Simulation summary

HfO4Si (I41/amd), substitutional nitrogen on the oxygen site (NO), charge +3, spin 1, about C1 symmetry, nucleus: O with 1 N at 1.29 Å, 1 Si at 1.77 Å and 1 Hf at 2.68 Å, 1.29 Å from the atom with the most spin by r2SCAN on HSE06 geometries (remark: this charge is never the stable one; a lower, rearranged state exists; in a test radical the isotropic part was over 25% off the all-electron value) → isotropic ¹⁷O hyperfine constant A_iso -27.3 MHz, anisotropic ¹⁷O hyperfine coupling constant b (A∥ = a + 2b) 13.6 MHz
clean (110) surface of molybdenum, C atom (in C10H14CuO4; bonded to 3 H and C, and to Mo of the surface) of the adsorbed product of the step Cu(acac)2 → Cu(acac)* + acac*, θ = 0.89 nm⁻² by RPBE ΔSCF on r2SCAN+rVV10 geometries (remark: its lab check passed, but had no case like this; the product may have lower forms) → C 1s binding energy (referenced to the Fermi level, calibrated to one measured line) 285.03 eV
a-Al2O3 (7.2 F/nm²), etch step *AlF2 + *O + HF(g) + H2O(g) → *AlF2-F + *O-H + H2O(g) (HF splitting its H-F bond over AlF2 and O, with H2O as the proton's relay), Al site starting with two Al–F bonds (1.65, 1.72 Å) and two Al–O bonds (1.79, 1.82 Å), 1.11 nm² periodic cell by rev-vdW-DF2//r2SCAN+rVV10 (remark: not checked against measurements; a higher saddle may lie on the way; one patch of a glass that a learned potential made; one site of one small amorphous model; other bonds change too; the barrier may be largely the molecule's release from another site; the saddle covers only a later part of the step; the surface is metastable, as it has a lower form) → Ea (from the adsorbed state) 0.62 eV, E(TS) − E(separated reactants) -1.48 eV
reaction SiI3* → SiI2* + I* on Si-terminated ZrSi2(021) (axes c < a < b) by harmonic transition-state theory on rev-vdW-DF2 (remark: this method missed its lab check on barriers; no saddle, as the path falls straight to the products) → log10 k_fwd (s⁻¹) at 200 °C 13.0, log10 k_fwd (s⁻¹) at 300 °C 12.9, log10 k_fwd (s⁻¹) at 400 °C 12.9, base-10 logarithm of the per-site reverse rate constant in s⁻¹ at 300 °C and unit coverages 4.7
lutetium osmium boride LuOsB2 (Pnma), at the r2SCAN equilibrium geometry, lattice constants ordered b < a < c by GGA-PBEsol → Sharvin conductance per unit area through the (001) plane 0.239 ×10¹⁵ S/m², Sharvin conductance per unit area through the (100) plane 0.278 ×10¹⁵ S/m², Sharvin conductance per unit area through the (010) plane 0.242 ×10¹⁵ S/m², Sharvin conductance per unit area through the (110) plane 0.264 ×10¹⁵ S/m², Sharvin conductance per unit area through the (101) plane 0.250 ×10¹⁵ S/m², Sharvin conductance per unit area through the (011) plane 0.241 ×10¹⁵ S/m²
beta-Si3N4 (0001) with 6.0 OH and 6.0 NH groups per nm², reaction O-H* + RuCpEt(CO)2 → O-RuEt(CO)2* + CpH (RuCpEt(CO)2 = dicarbonyl(cyclopentadienyl)(ethyl)ruthenium), A = 1.50 nm² per cell by HSE06-D3(BJ)//r2SCAN+rVV10 (remark: r2SCAN+rVV10 missed its lab check on barriers; the slab has a lower form) → activation barrier relative to the adsorbed state 1.67 eV, apparent barrier (transition state vs. separated reactants) 0.95 eV
Ru(0001), with a quarter layer of O in hcp hollows (2×2), surface Ru atom (bonded to 9 Ru, and to O of the adsorbate; 1.2 Å below the adsorbate-free surface's top heavy atom) beside intact adsorbed acetic acid, coverage 0.99 per nm² by r2SCAN ΔSCF on r2SCAN+rVV10 geometries → Ru 3d5/2 binding energy (referenced to the Fermi level, calibrated to one measured line) 279.74 eV, Ru 3d5/2 chemical shift referenced to the substrate's own Ru 3d5/2 line -0.25 eV, initial-state Ru 3d5/2 chemical shift referenced to the substrate signal -0.21 eV, final-state relaxation term in BE(Ru 3d5/2) − BE(substrate Ru 3d5/2) -0.04 eV
hydroxylated rutile SnO2(110), with 4.7 terminal OH and 4.7 bridging OH per nm², O atom (in ClMoO2; bonded to Mo; accepting an H bond from O; one of 2 alike) of the adsorbed product of the step O-H* + MoO2Cl2 → O-MoO2Cl* + HCl, θ = 0.78 nm⁻² by PBEsol ΔSCF on r2SCAN+rVV10 geometries (remark: not checked against measurements; the product may have lower forms) → O 1s core-level shift (CLS) from the line of O bound to Mo in gas-phase MoO2Cl2 -2.49 eV